Simulation summary

| formula | symmetry | system | functional | result |
|---|---|---|---|---|
| Na2Bi2O2SSe | P4mm | -0.75% uniaxial strain along [001] | DFT-r2SCAN | lowest optical phonon at the zone centre (negative if imaginary) -41.39 cm⁻¹; mean electronic relative permittivity 7.252; long-wavelength refractive index (mean over directions) 2.693 |
| tetragonal Ga2SSe2 | I41md | - | PET-OMat-S (machine-learned potential) | lowest optical phonon at the zone centre (negative if imaginary) 59.69 cm⁻¹; mean lattice thermal conductivity at 300 K 2.208 W/(m K); lattice thermal conductivity across the c axis at 300 K 2.441 W/(m K); lattice thermal conductivity along the c axis at 300 K 1.741 W/(m K); mean lattice thermal conductivity at 300 K with a single isotope of each element 2.225 W/(m K) |
| rhombohedral SiZrCN | R3m | - | MACE-MPA-0 (machine-learned potential) | lowest optical phonon at the zone centre (negative if imaginary) -84.74 cm⁻¹ |
| rhombohedral AlZnAsS | R3m | (10-10)-plane biaxial strain: +3% | DFT-r2SCAN | lowest optical phonon at the zone centre (negative if imaginary) 76.80 cm⁻¹; mean electronic relative permittivity 6.856; long-wavelength refractive index (mean over directions) 2.618 |
| monoclinic BiSeI (bismuth selenoiodide) | C2/m | using the BiSI cell parameters | rVV10 | lowest optical phonon at the zone centre (negative if imaginary) 36.50 cm⁻¹ |
| hexagonal InAuBa | P-6m2 | using the BaPdIn cell parameters | DFT-PBEsol | lowest optical phonon at the zone centre (negative if imaginary) 58.48 cm⁻¹ |
| trigonal PbCsO6I | P312 | using the CsGeO6I cell parameters | PBE0+SOC | lowest optical phonon at the zone centre (negative if imaginary) 40.72 cm⁻¹ |
| monoclinic WNb3B4 | Cm | - | DFT-HSE06 | lowest optical phonon at the zone centre (negative if imaginary) 184.9 cm⁻¹ |